Calculated properties

PET-OMAD-S (machine-learned potential) predicts that Ti3Sb (Pm-3n) (under uniaxial strain of -1% in the [110] direction) has an energy relative to the unstrained cell of 0.413 meV/atom and a uniaxial stress, positive in tension of -0.814 GPa.
Tersoff (force field) gives SiGe (P-6m2) ((10-10) plane strained biaxially by -1%) an energy relative to the unstrained cell of 2.527 meV/atom and a mean in-plane stress, positive in tension of -1.927 GPa.
PBEsol gives HfTi3O8 (C222) ((100) plane strained biaxially by +3%) an energy relative to the unstrained cell of 13.06 meV/atom and a mean in-plane stress, positive in tension of 5.991 GPa.
CHGNet 0.3.0 (machine-learned potential) predicts that Pt2GeSi (P21/m) ((001) plane strained biaxially by +0.5%) (remark: doubtful: it relaxed to a cell whose proportions differ from the given one's by over 8%) has an energy relative to the unstrained cell of 0.352 meV/atom and a mean in-plane stress, positive in tension of 0.724 GPa.
PBE+D3(BJ) gives Cs2RbI3 (I4/mmm) (ε = +3% along [001], all other strain components zero) an energy relative to the unstrained cell of 3.471 meV/atom and a uniaxial stress, positive in tension of 0.636 GPa.
GFN1-xTB (tight binding) predicts that 2H-SiC (P63mc) ((0001) plane strained biaxially by -0.75%) has an energy relative to the unstrained cell of 1.978 meV/atom and a mean in-plane stress, positive in tension of -3.780 GPa.
EAM (force field) predicts that Ta2WMo2 (C2/m) ((001) plane strained biaxially by +0.5%) has an energy relative to the unstrained cell of 1.064 meV/atom and a mean in-plane stress, positive in tension of 2.053 GPa.
PBE gives ScCu2InO4 (P-3m1) (-2% uniaxial strain along [1-100]) an energy relative to the unstrained cell of 2.669 meV/atom and a uniaxial stress, positive in tension of -2.942 GPa.
PBEsol predicts that Ga4PAs2Sb (Pm) ((100) plane strained biaxially by -1.5%) has an energy relative to the unstrained cell of 5.418 meV/atom and a mean in-plane stress, positive in tension of -2.395 GPa.
PET-OMAD-S (machine-learned potential) predicts that Nb3NiZn (I4mm) (+0.8% uniaxial strain along [100]) has an energy relative to the unstrained cell of 0.243 meV/atom and a uniaxial stress, positive in tension of 0.576 GPa.
vdW-DF-cx predicts that BaSrHf2O6 (P4/mmm) (+0.8% biaxial strain in the (001) plane) has an energy relative to the unstrained cell of 2.254 meV/atom and a mean in-plane stress, positive in tension of 3.098 GPa.
r²SCAN gives LiZrNbAg (Pmm2) ((100) plane strained biaxially by +2%) (remark: doubtful) an energy relative to the unstrained cell of 5.989 meV/atom.
rev-vdW-DF2 predicts that h-BN (P63/mmc) (strained +1.5% in shear between [11-20] and [1-100]) has an energy relative to the unstrained cell of 2.146 meV/atom and a shear stress of 5.129 GPa.
MACE-MPA-0 (machine-learned potential) gives In3GaN2As2 (P-4m2) ((100) plane strained biaxially by +1%) an energy relative to the unstrained cell of 1.167 meV/atom and a mean in-plane stress, positive in tension of 0.903 GPa.
PBE gives CaCu2O2 (I41/amd) (under uniaxial strain of +0.8% in the [110] direction) an energy relative to the unstrained cell of -0.027 meV/atom.
rigid-ion Morse (force field) gives CaZnO2 (P-4m2) ((001) plane strained biaxially by +1.5%) (remark: doubtful: it relaxed to a cell whose proportions differ from the given one's by over 8%) an energy relative to the unstrained cell of 5.299 meV/atom and a mean in-plane stress, positive in tension of 4.563 GPa.
PET-MAD-S 1.6 (machine-learned potential) gives trigonal Te (P3121) ((0001) plane strained biaxially by +1%, remaining dimensions unchanged) an energy relative to the unstrained cell of 0.666 meV/atom and a mean in-plane stress, positive in tension of 0.285 GPa.
r²SCAN predicts that a sheet of C (-1.6% biaxial strain in its plane) has an energy relative to the unstrained cell of 18.99 meV/atom and a mean in-plane stress, positive in tension of -7.428 N/m.
PBEsol predicts that Ag4CuInSn2 (Pm) (-1% biaxial strain in the (010) plane) (remark: doubtful) has an energy relative to the unstrained cell of 1.183 meV/atom.
MACE-MPA-0 (machine-learned potential) gives CuMnSb (I-4m2) ((001) plane strained biaxially by +2%, remaining dimensions unchanged) an energy relative to the unstrained cell of 6.142 meV/atom and a mean in-plane stress, positive in tension of 2.493 GPa.
r2SCAN+rVV10 predicts that Al4PAs3 (Amm2) (strained +5.4% in shear between [001] and [010]) has an energy relative to the unstrained cell of 12.10 meV/atom and a shear stress of 3.244 GPa.
PBE+D3(BJ) gives Zn2PCl (P3m1) ((0001) plane strained biaxially by -3.6%, remaining dimensions unchanged) an energy relative to the unstrained cell of 28.17 meV/atom and a mean in-plane stress, positive in tension of -6.108 GPa.
PBE gives a two-dimensional (2D) nanosheet of W2Se3Te (ε_biax = +2% in plane) an energy relative to the unstrained cell of 9.884 meV/atom and a mean in-plane stress, positive in tension of 2.425 N/m.
PET-MAD-S 1.6 (machine-learned potential) gives CdHgZn2S4 (P3m1) ((0001) plane strained biaxially by +2%, remaining dimensions unchanged) an energy relative to the unstrained cell of 7.551 meV/atom and a mean in-plane stress, positive in tension of 2.573 GPa.